First-principles data

In the lab, Sn (phase not stated) shows a mean surface energy of 0.68 J/m² (at melting point). Within DFT-r2SCAN, a bct Sn(101) slab in I4/mmm, tetragonal (10.3 Å film) is found to have a surface energy of 0.35 J/m2.
A selenium atom occupying a phosphorus lattice site (Se_P) (site 3 of 3) in ordered GaP0.875As0.125 in Fmm2, orthorhombic (1 in 14) was studied in DFT-r2SCAN, where its lattice parameter along the a axis equals 7.800 Å, its b equals 15.59 Å, its length of lattice vector c equals 11.03 Å, its avg. dopant–NN distance (4 neighbors) equals 2.541 Å and its relative variation of the volume per atom equals 2.005 %.
Within DFT-HSE06, Ti substituting for Zr (site 2 of 3) in Zr5N2 in P-1 (1 in 20) is found to have a density of states within about 0.4 eV of the Fermi energy of 0.452 states/eV per atom.
Within DFT-HSE06, Ir8Cu in I4/mmm, tetragonal is found to have a density of states within about 0.2 eV of the Fermi energy of 0.791 states/eV per atom.
Within DFT-HSE06, the (001) surface of V3WCr in C2/m (17.5 Å film) (remark: doubtful: it includes the strain energy of another functional's geometry) is found to have a surface energy of 3.08 J/m2.
Mn4NiPd5Cu2 in I4/mmm, tetragonal was studied in DFT-PBEsol, where its volume per atom equals 13.5 Å³/atom.
Within SG4, the (10-10) surface of MgYSc2Zn4 in R-3m (6.8 Å film) is found to have a density of states within about 0.2 eV of the Fermi energy of 0.878 states/eV per atom.
SrZn3 in R-3m, rhombohedral was studied in DFT (LDA), where its density of states within about 0.2 eV of the Fermi energy equals 0.497 states/eV per atom and its average Fermi velocity equals 6.589 10⁵ m/s.
Within r²SCAN+D3(BJ), an ultrathin sheet of Mo3Re2S10 in Cm, monoclinic (1 layer) is found to have an E_vac − E_CBM of 4.37 eV.
A neutral vacancy on the arsenic sublattice (V_As) in La8As3P3N in R-3m, rhombohedral (30-atom cell, from the pure elements) was studied in DFT-PBEsol (remark: doubtful: this method may have relaxed the cell to another structure than the given one), where its formation enthalpy equals 3.16 eV.
Within DFT-r2SCAN, an arsenic atom occupying a selenium lattice site (As_Se) in RbLiZnSe2 in I-4m2, tetragonal (1 in 18) is found to have a total spin moment per cell of 1 μ_B and a maximum atom-resolved spin moment of 0.411 μ_B.
Within DFT-HSE06, a neutral vacancy on the vanadium sublattice (v_V) (site 2 of 2) in V4Mo3 in R-3m, rhombohedral (28-atom cell) is found to have a density of states within about 0.4 eV of the Fermi energy of 0.782 states/eV per atom.
LaAl3Si in I4mm, tetragonal was studied in DFT-r2SCAN, where its lattice parameter along the a axis equals 4.257 Å and its length of lattice vector c equals 11.10 Å.
Within r²SCAN+SOC, a neutral vacancy on the zirconium sublattice (V_Zr) (site 1 of 3) in Zr5Ru in P4/mmm, tetragonal (24-atom cell, Zr-rich) is found to have a formation enthalpy of 2.35 eV.
Within DFT-PBEsol, Au substituting for Pt (next to 8 Al, 1 Cu, 4 Ni and 1 Pt) in Pt2Ni3CuAl6 in Cm (1 in 6) is found to have a density of states within about 0.4 eV of the Fermi energy of 0.296 states/eV per atom.
a SrAgZn2In(100) slab in Imm2, orthorhombic (4.3 Å film) was studied in DFT-PBEsol, where its density of states within about 0.2 eV of the Fermi energy equals 0.618 states/eV per atom.